When a Si atom (in C6H15O3Si; bonded to 3 O, and to Si of the surface) of the adsorbed product of the step Si-H* + Si(OEt)4 → Si-Si(OEt)3* + EtOH on dimerized Si(100) (2×1) with a monolayer of H, one on each dimer atom (coverage = 0.85/nm2) is calculated with HSE06 ΔSCF on r²SCAN+rVV10 geometries (remark: its lab check passed, but had no case like this; the product may have lower forms), the Si 2p3/2 binding energy (referenced to the vacuum level of the adsorbate-free surface, calibrated to one measured line) is 106.01 eV and the ΔE_B(Si 2p3/2) relative to the substrate line is 2.10 eV. When a Si atom (bonded to 3 O and C, and to O of the surface) of intact adsorbed Si(nPr)(OMe)3 on dried a-SiO2 with strained, exposed Si atoms and 1.4 free OH groups per nm² (coverage = 0.69/nm2) is calculated with r²SCAN ΔSCF on r²SCAN+rVV10 geometries (remark: its lab check passed, but had no case like this; one small patch, and a learned potential made the glass; the surface is metastable, as it has a lower form), the Si 2p3/2 binding energy (referenced to the vacuum level of the adsorbate-free surface, calibrated to one measured line) is 108.65 eV, the ΔE_B(Si 2p3/2) relative to the substrate line is -0.16 eV, the initial-state Si 2p3/2 chemical shift referenced to the substrate signal is 0.14 eV and the relaxation contribution to the Si 2p3/2 chemical shift with respect to the substrate peak is -0.30 eV.